Calculated properties

Q: What does DD-PBE0 on HSE06 geometries give for a Si-for-B substitution in BN (space group F-43m) (charge 0, spin 1/2, about C3v symmetry, nucleus: B with 4 N at 1.55 to 1.57 Å, 2.58 Å from the atom with the most spin, mean of 3 alike) (remark: this charge is never the stable one; the cell is far too small for this state)?
A: The a<sub>iso</sub>(¹¹B) is -0.34 MHz, the axial part b of the boron-11 hyperfine tensor (where A∥ = a + 2b) is 0.69 MHz, the boron-11 quadrupole coupling constant (QCC) is 0.51 MHz and the atomic spin population (Voronoi partitioning) is 0.015 electrons.

Q: What does r2SCAN on HSE06 geometries give for the complex formed by a Ga-for-Al substitution and a B-for-Al substitution in 2H-AlN (charge +1, spin 1/2, about C1 symmetry, nucleus: B with 3 N at 1.52 to 1.53 Å, part of the defect, 2.7 Å from the atom with the most spin) (remark: in a test radical the isotropic part was over 25% off the all-electron value)?
A: The a<sub>iso</sub>(¹¹B) is -0.88 MHz and the axial part b of the boron-11 hyperfine tensor (where A∥ = a + 2b) is 0.63 MHz.